4H-SiC in P63mc, Mn on Si's site, 4H polytype, quasi-cubic (k) Si site, charge -1, 4 unpaired electrons, no free-carrier scattering, 1e20 defects/cm³, averaged over directions / r²SCAN + T-matrix and Boltzmann transport (remark: this method missed its lab check on dopants that give free carriers; the defect's scattering is probably a little low; leaves out scattering by the defect's spin or reorientation; rough, as its electronic state depends on the k-points; sensitive to a small gap between the defect's levels) / phonon thermal conductivity degradation (T = 300 K): 60 % / excess thermal resistivity at 300 K: 3.6 m K/kW
cubic boron monoarsenide in F-43m, No. 216, interstitial P atom (P_{i}), charge +1, defect conc. 1E20 cm-3, w/o free-carrier scattering / r²SCAN + T-matrix and Boltzmann transport (remark: this method missed its lab check on dopants that give free carriers) / phonon thermal conductivity degradation (T = 300 K): 94 % / excess thermal resistivity at 300 K: 11 m K/kW
AlSb in F-43m, Si on Al's site, charge -1, Si relaxed off the site, like an interstitial beside a vacancy, no free-carrier scattering, 1e20 defects/cm³ / r²SCAN + T-matrix and Boltzmann transport (remark: this method missed its lab check on dopants that give free carriers; the defect's scattering is probably a little low) / phonon thermal conductivity degradation (T = 300 K): 76 % / excess thermal resistivity at 300 K: 51 m K/kW
wurtzite gallium mononitride, interstitial Fe atom (Fe_{i}), charge state +1, 3 unpaired electrons, free-carrier scattering neglected, defect concentration 1 × 10²⁰ cm⁻³, directionally averaged / HSE06 (partly with r²SCAN force constants) + T-matrix and Boltzmann transport (remark: the same calculation in r2SCAN missed its lab check on dopants that give free carriers; the defect's scattering is probably a little low; leaves out scattering by the defect's spin or reorientation) / phonon thermal conductivity degradation (T = 300 K): 52 % / excess thermal resistivity at 300 K: 4.6 m K/kW
rutile tin(IV) oxide in P42/mnm, No. 136, Cr substituting for Sn (CrSn), 1×10^20 uncharged defects per cm³, each with 2 unpaired electrons, mean over directions / HSE06 (partly with r²SCAN force constants) + T-matrix and Boltzmann transport (remark: the same calculation in r2SCAN missed its lab check; leaves out scattering by the defect's spin or reorientation) / phonon thermal conductivity degradation (T = 300 K): 16 % / excess thermal resistivity at 300 K: 3.9 m K/kW
zinc-blende gallium(III) antimonide in F-43m, No. 216, Cl substituting for Sb (ClSb), charge +2, defect conc. 1E20 cm-3, w/o free-carrier scattering / r²SCAN + T-matrix and Boltzmann transport (remark: this method missed its lab check on dopants that give free carriers; the defect's scattering is probably a little low; rough, as an atom is too loosely held to be harmonic) / phonon thermal conductivity degradation (T = 300 K): 75 % / excess thermal resistivity at 300 K: 83 m K/kW
wurtzite beryllium monoxide, As substituting for O (AsO), uncharged, 1 unpaired spin per defect, 1×10^20 defects per cm³, mean over directions / r²SCAN + T-matrix and Boltzmann transport (remark: this method missed its lab check; leaves out scattering by the defect's spin or reorientation) / phonon thermal conductivity degradation (T = 300 K): 68 % / excess thermal resistivity at 300 K: 6.0 m K/kW
zinc-blende aluminum monophosphide, Cr substituting for Al (CrAl), 1 × 10^20 defects per cm^3, each with charge +1 and 2 unpaired electrons, no phonon scattering by free carriers / HSE06 (partly with r²SCAN force constants) + T-matrix and Boltzmann transport (remark: the same calculation in r2SCAN missed its lab check on dopants that give free carriers; the defect's scattering is probably a little low; leaves out scattering by the defect's spin or reorientation) / phonon thermal conductivity degradation (T = 300 K): 39 % / excess thermal resistivity at 300 K: 6.2 m K/kW
beta-Si3N4 in P63/m, As on N's site, 6h N site, charge -2, As relaxed off the site, no free-carrier scattering, 1e20 defects/cm³, averaged over directions / HSE06 (partly with r²SCAN force constants) + T-matrix and Boltzmann transport (remark: the same calculation in r2SCAN missed its lab check on dopants that give free carriers; the defect's scattering is probably a little low; may not be converged in the phonon mesh; this method makes the pure crystal's conductivity far too high; a defect's relative effect may be much too large) / phonon thermal conductivity degradation (T = 300 K): 70 %
zincblende indium(III) arsenide, Br on the As site, charge +2, no free-carrier scattering, 1e20 defects/cm³ / PBEsol (partly with r²SCAN force constants) + T-matrix and Boltzmann transport (remark: the same calculation in r2SCAN missed its lab check on dopants that give free carriers; the defect's scattering is probably a little low; the host's gap nearly or wholly closes in this functional) / phonon thermal conductivity degradation (T = 300 K): 43 % / excess thermal resistivity at 300 K: 36 m K/kW
carbon in Fd-3m, No. 227, Ba at a substitutional site (BaC), 1 × 10^20 defects per cm^3, each with charge +2 and 2 unpaired electrons, no phonon scattering by free carriers / r²SCAN + T-matrix and Boltzmann transport (remark: this method missed its lab check on dopants that give free carriers; leaves out scattering by the defect's spin or reorientation) / phonon thermal conductivity degradation (T = 300 K): 83 % / excess thermal resistivity at 300 K: 2.1 m K/kW
IGZO in R3m, No. 160, vanadium substituting for Zn, modeled as ordered, 1 x 10^20 defects per cm^3 of charge +1 and 2 unpaired spins, ignoring phonon scattering by free carriers, mean over all directions / HSE06 (partly with r²SCAN force constants) + T-matrix and Boltzmann transport (remark: the same calculation in r2SCAN missed its lab check on dopants that give free carriers; the defect's scattering is probably a little low; leaves out scattering by the defect's spin or reorientation; the real, disordered material conducts heat much less well; probably a little high, from the phonon mesh) / phonon thermal conductivity degradation (T = 300 K): 4.8 % / excess thermal resistivity at 300 K: 2.0 m K/kW
wurtzite ZnO in P63mc, Sb on Zn's site, charge +2, 1 unpaired electron, no free-carrier scattering, 1e20 defects/cm³, averaged over directions / r²SCAN + T-matrix and Boltzmann transport (remark: this method missed its lab check on dopants that give free carriers; the defect's scattering is probably a little low; leaves out scattering by the defect's spin or reorientation) / phonon thermal conductivity degradation (T = 300 K): 61 % / excess thermal resistivity at 300 K: 32 m K/kW
ZnTe in F-43m, P on Te's site, charge -1, no free-carrier scattering, 1e20 defects/cm³ / PBEsol (partly with r²SCAN force constants) + T-matrix and Boltzmann transport (remark: the same calculation in r2SCAN missed its lab check on dopants that give free carriers; the defect's scattering is probably a little low) / phonon thermal conductivity degradation (T = 300 K): 23 % / excess thermal resistivity at 300 K: 13 m K/kW
c-diindium trioxide, Mn substituting for In (MnIn), C2-symmetric In site, charge +2, 2 unpaired electrons, free-carrier scattering excluded, 1×10²⁰ defects cm⁻³ / PBEsol (partly with r²SCAN force constants) + T-matrix and Boltzmann transport (remark: the same calculation in r2SCAN missed its lab check on dopants that give free carriers; the defect's scattering is probably a little low; leaves out scattering by the defect's spin or reorientation) / phonon thermal conductivity degradation (T = 300 K): 13 % / excess thermal resistivity at 300 K: 12 m K/kW
cubic gallium monophosphide, interstitial Al atom (Al_{i}), charge +1, defect conc. 1E20 cm-3, w/o free-carrier scattering / PBEsol (partly with r²SCAN force constants) + T-matrix and Boltzmann transport (remark: the same calculation in r2SCAN missed its lab check on dopants that give free carriers; the defect's scattering is probably a little low; may not be converged in the phonon mesh) / phonon thermal conductivity degradation (T = 300 K): 66 % / excess thermal resistivity at 300 K: 20 m K/kW
zinc-blende GeSi in F-43m, interstitial N, ordered model, charge +1, no free-carrier scattering, 1e20 defects/cm³ / HSE06 (partly with r²SCAN force constants) + T-matrix and Boltzmann transport (remark: the same calculation in r2SCAN missed its lab check on dopants that give free carriers; rough, as its electronic state depends on the k-points; the real, disordered material conducts heat much less well) / phonon thermal conductivity degradation (T = 300 K): 68 % / excess thermal resistivity at 300 K: 16 m K/kW
sapphire (aluminum(III) oxide), Fe substituting for Al (FeAl), charge state +1, 2 unpaired electrons, free-carrier scattering neglected, defect concentration 1 × 10²⁰ cm⁻³, directionally averaged / HSE06 (partly with r²SCAN force constants) + T-matrix and Boltzmann transport (remark: the same calculation in r2SCAN missed its lab check on dopants that give free carriers; the defect's scattering is probably a little low; leaves out scattering by the defect's spin or reorientation; the change in the bonds probably reaches beyond the atoms calculated) / phonon thermal conductivity degradation (T = 300 K): 12 % / excess thermal resistivity at 300 K: 3.5 m K/kW